Compound & Space group & Theory & C$_{abs}$/V of a small sphere in water (400–700 nm) [μm²/μm³] & C$_{abs}$/V of a small sphere in water (700–1350 nm) [μm²/μm³] \\
\hline
Ba2AuZn3Ga4 & P-4m2 & DFT (r2SCAN) & 19 & 5.6 \\
Ba1 Ga12 Zn6 & R-3m, no. 166 & DFT (r2SCAN) & 6.8 & 1.6 \\
Bi1 Pd1 Sb1 & P4/nmm, no. 129 & r2SCAN+rVV10 & 14 & 3.4 \\
La1 Pd2 Sn2 & P4/nmm, no. 129 & DFT (r2SCAN) & 24 & 7.2 \\